Within r2SCAN meta-GGA, ScAsO4 in P4/nbm is found to have a theoretical density of 4.98 g/cc and a decomposition energy ΔEd (compound minus competing phases) of 57 meV per atom. Within r2SCAN meta-GGA, RuBe2 in P-62m is found to have a theoretical density of 6.26 g/cc, a decomposition energy ΔEd (compound minus competing phases) of 357 meV per atom, a cohesion energy of 4.61 eV per atom and an electronic density of states at the Fermi level N(EF) of 0.46 per eV per atom. Within r2SCAN meta-GGA, Cu3MnO5 in C2/m is found to have a theoretical density of 5.82 g/cc and a cohesion energy of 4.29 eV per atom. Ra3BaCo4O12 in Imm2 was studied in r2SCAN+U, where its theoretical density equals 7.46 g/cc and its decomposition energy ΔEd (compound minus competing phases) equals 2 meV per atom. Within r2SCAN meta-GGA, La2MnN3 in Immm is found to have a theoretical density of 6.80 g/cc and a cohesion energy of 5.52 eV per atom. Within r2SCAN+rVV10, SrNi2O5 in C2/c is found to have a theoretical density of 4.99 g/cc, a decomposition energy ΔEd (compound minus competing phases) of 35 meV per atom and a cohesion energy of 4.83 eV per atom. Na3Pt10Si5 in R32 was studied in r2SCAN meta-GGA, where its theoretical density equals 11.77 g/cc, its decomposition energy ΔEd (compound minus competing phases) equals -17 meV per atom, its cohesion energy equals 5.35 eV per atom and its electronic density of states at the Fermi level N(EF) equals 0.35 per eV per atom. HfCuSi2 in P4/nmm was studied in DFT (PBE), where its theoretical density equals 8.08 g/cc, its decomposition energy ΔEd (compound minus competing phases) equals 2 meV per atom, its cohesion energy equals 5.23 eV per atom and its electronic density of states at the Fermi level N(EF) equals 0.38 per eV per atom. LiGaH4 in C2/c was studied in r2SCAN meta-GGA, where its theoretical density equals 2.06 g/cc and its cohesion energy equals 2.41 eV per atom. Fe(OH)2 in P2_1 was studied in r2SCAN+U+rVV10, where its theoretical density equals 3.74 g/cc and its decomposition energy ΔEd (compound minus competing phases) equals 19 meV per atom. When Fe(OH)2 (P-3m1) is measured, the density is 3.4 g/cm³ (given as specific gravity). Within r2SCAN meta-GGA, KNaThF6 in P3 is found to have a theoretical density of 5.20 g/cc, a decomposition energy ΔEd (compound minus competing phases) of 21 meV per atom and a cohesion energy of 5.31 eV per atom. When KNaThF6 (P-3) is measured, the density is 4.985 g/cm³ (single crystal, calculated from X-ray cell, X-ray diffraction). Within r2SCAN+U, CuMg3Ni2O6 in C2/m is found to have a theoretical density of 5.20 g/cc and a decomposition energy ΔEd (compound minus competing phases) of 50 meV per atom. Within r2SCAN meta-GGA, CuIrTeSe3 in P2_1 is found to have a theoretical density of 8.57 g/cc, a cohesion energy of 3.73 eV per atom and an electronic density of states at the Fermi level N(EF) of 0.099 per eV per atom. Within r2SCAN+rVV10, NbI in P6_3/m is found to have a theoretical density of 5.81 g/cc, a cohesion energy of 4.52 eV per atom and an electronic density of states at the Fermi level N(EF) of 0.237 per eV per atom. BiMg2AlO6 in R3 was studied in r2SCAN meta-GGA, where its theoretical density equals 5.97 g/cc, its decomposition energy ΔEd (compound minus competing phases) equals 50 meV per atom and its cohesion energy equals 4.95 eV per atom. Within DFT (PBE), RbGa3 in I-4m2 is found to have a theoretical density of 4.70 g/cc, a decomposition energy ΔEd (compound minus competing phases) of -36 meV per atom and a cohesion energy of 2.32 eV per atom. Within r2SCAN+U, pyrochlore NiF3 is found to have a theoretical density of 3.20 g/cc and an electronic density of states at the Fermi level N(EF) of 0.248 per eV per atom. Rh4IrB4 in P6_3/mmc was studied in r2SCAN meta-GGA, where its theoretical density equals 11.02 g/cc, its decomposition energy ΔEd (compound minus competing phases) equals 16 meV per atom, its cohesion energy equals 6.33 eV per atom and its electronic density of states at the Fermi level N(EF) equals 0.46 per eV per atom. orthorhombic BaI2 was studied in DFT (PBE), where its theoretical density equals 4.92 g/cc and its cohesion energy equals 3.32 eV per atom. Measurements on it find a density of 5.15 g/cm³ (orthorhombic, 298 K) and a cohesive energy of 237 kcal/mol. Al2CrVO6 in R3 was studied in r2SCAN+U, where its theoretical density equals 4.54 g/cc and its decomposition energy ΔEd (compound minus competing phases) equals 30 meV per atom. Within r2SCAN+rVV10, Rb3AlO3 in C2/m is found to have a theoretical density of 4.13 g/cc, a decomposition energy ΔEd (compound minus competing phases) of -62 meV per atom and a cohesion energy of 4.28 eV per atom. KNaAl2S4 in P21 was studied in r2SCAN+rVV10, where its theoretical density equals 2.20 g/cc, its decomposition energy ΔEd (compound minus competing phases) equals 39 meV per atom and its cohesion energy equals 4.17 eV per atom. Within r2SCAN meta-GGA, FeCoB in P4/mbm is found to have a theoretical density of 7.84 g/cc, a decomposition energy ΔEd (compound minus competing phases) of 48 meV per atom, a cohesion energy of 5.40 eV per atom and an electronic density of states at the Fermi level N(EF) of 0.68 per eV per atom. Within r2SCAN meta-GGA, Cr5Te8 in P2/m is found to have a theoretical density of 6.15 g/cc, a decomposition energy ΔEd (compound minus competing phases) of 51 meV per atom, a cohesion energy of 3.13 eV per atom and an electronic density of states at the Fermi level N(EF) of 0.42 per eV per atom.